Computed values

- Si occupying one C site near the interface between (11-20)-oriented 4H-SiC and its SiO2 overlayer, in 4H-SiC, 2.0 Å from interface 1, site coordinated by 4 Si: hybrid DFT (HSE06) (remark: one site in one model; this method missed its lab check) C-13 Fermi-contact coupling constant of the atom with the highest spin density, charge state -1 54.8 MHz